Calculated properties

At the DFT (PBEsol) level, perovskite-phase SrHfO3 with Si occupying 1 of the Hf sites in 8 formula units (stress-free, space group R-3, pseudocubic axes a ≤ b ≤ c) (remark: the same calculation in PBEsol on the r2SCAN+rVV10 structure missed its lab check) shows an optical dielectric constant along the a axis of 4.42, an optical dielectric constant along the b axis of 4.42 and a clamped-ion dielectric constant in the c direction of 4.42.

At the DFT (PBEsol) level, rutile TiO2 ((100) film at +2% biaxial strain, space group Pnn2, the ideal rutile cell's axes) (remark: the same calculation in PBEsol on the r2SCAN+rVV10 structure missed its lab check) shows an optical dielectric constant along the a axis of 7.10, an optical dielectric constant along the b axis of 7.41 and a clamped-ion dielectric constant in the c direction of 8.26.